Calculated properties

LDA (VWN) predicts that Ti3Ta2NbC6 in P2/m (remark: doubtful: it includes the strain energy of another functional's geometry) has an enthalpy of mixing ΔH_mix from the P2/m end members TiTaC2 and TiNbC2 of -1.332 meV/atom.